First-principles data

Task: estimate the RPBE on rescaled r²SCAN geometries result for the Cl-H pair (Cl off-centre on a vacant Ru site and interstitial H) in Ru (P63/mmc) (96-site supercell, 2.13 Å apart, sharing no host neighbours, Cl beside 3 Ru, H beside 3 Ru) (remark: not checked against measurements; may include binding to the vacancy beside Cl).
Answer: E_bind (> 0 attractive, < 0 repulsive) 0.205 eV

Q: What does PBEsol on rescaled r²SCAN geometries give for interstitial H paired with Ru substituting for Mo in Mo (Im-3m, #229) (3.61 Å pair in a 108-site cell, 1 host atom common to both first shells, H–Mo coordination number 4) (remark: not checked against measurements)?
A: The E_bind (> 0 attractive, < 0 repulsive) is -0.002 eV.